According to HSE06, MnF3 (manganese(III) fluoride) (space group C2/c) has a sizes of the largest moments within atomic spheres (Mn) of 3.29 μB. Measurements on MnF3 (C2/c) find an ordered moment of 4 μB (monoclinic, for Mn, neutron diffraction). At the r2SCAN level, Na4PbGe2S6 (space group C2) shows an electron mass (along b) of 0.44 m_e, an electron mass (along a) of 0.46 m_e and an electron mass (normal to the ab plane) of 1.6 m_e. According to r2SCAN, Ca2Ni4GeSi3 (space group P-4m2) has a resistivity times mean free path along worst axis of 26.8 ×10⁻¹⁶ Ω m². According to r2SCAN, LaCuP2 (space group Fmm2) has a formation energy of -1.0 eV per atom. At the r2SCAN + spin-orbit coupling level, RaHfTeO6 (space group P-31c) shows a valence spin splitting of 0.00 meV, a valence spin splitting coefficient α of 0.00 eV Å, a conduction spin splitting of 0.00 meV and a conduction spin splitting coefficient α of 0.00 eV Å. At the r2SCAN+U level, Sr4CoRuO8 (space group Cmmm) shows a distance to the next valence band of its spin of 0.23 eV. At the r2SCAN shifted to the HSE06 gap level, Ca3PbTi4O12 (space group Pm) shows a refractive index at long wavelengths of 2.32, an electronic permittivity of 5.36, a refractive index at 589 nm of 2.42, a birefringence at long wavelengths of 0.041, a birefringence at 589 nm of 0.049 and a Abbe number of 17. According to r2SCAN+rVV10, YO(NO3) (yttrium oxynitrate) (space group Pcca) has a nearest neighbours (N–O) of 1.19 Å and a nearest neighbours (Y–O) of 2.20 Å. According to r2SCAN+rVV10, C11H15BINO4 (space group P21) has a nearest neighbours (C–I) of 2.10 Å. According to r2SCAN, CuInGeS4 (space group I-4) has an electron density of states mass of 0.24 m_e, an effective density of conduction states at 300 K of 3e+18 per cm³, a distance to the next conduction band of 1.12 eV, a hole mass of 1.5 m_e, a hole density of states mass of 2.9 m_e and an effective density of valence states at 300 K of 1.2e+20 per cm³. At the r2SCAN level, Ti2Co4GaGe (space group R-3m) shows a mean Bader basin volume (Ti) of 9.1 Å³, a mean Bader basin volume (Co) of 13.0 Å³, a mean Bader basin volume (Ga) of 12.9 Å³ and a mean Bader basin volume (Ge) of 14.6 Å³. At the r2SCAN level, the 99Ru Mössbauer spectrum of Sr2AgRuO6 (space group R3) shows an isomer shift against Ru metal (Ru) of 0.24 mm/s, a quadrupole coupling (Ru) of -0.09 mm/s, a field gradient Vzz (Ru) of -1.18 ×10²¹ V/m² and a field gradient's asymmetry (Ru) of 0.00.